Calculated properties

With HISS, we obtain for a Br atom occupying an O lattice site (BrO) in alpha-Al$_{2}$O$_{3}$ (R$\bar{3}$c) (net magnetization 1 μB (q = +2), 0 μB (q = +1), metastable geometry for q = +2) (remark: one charge is never the lowest (negative U); the carrier changes its orbital on the way; one vibration describes it poorly; such barriers missed their lab check, and real ones can be far lower) a classical hole capture barrier at charge +1 from the configuration coordinate diagram of 0.14 eV and an E$_{b}$ (Marcus), hole capture, q = +1 of 0.17 eV.

Calculations on the reaction SiHCl3* → SiCl3* + H* on Si-terminated C54-TiSi2(111) precovered with 8.8 Si per nm² (1.36 nm² cell) with RPBE//rev-vdW-DF2 (remark: the reactant is unbound in this method, so this means little) yield an activation energy from the adsorbed reactant of 1.17 eV.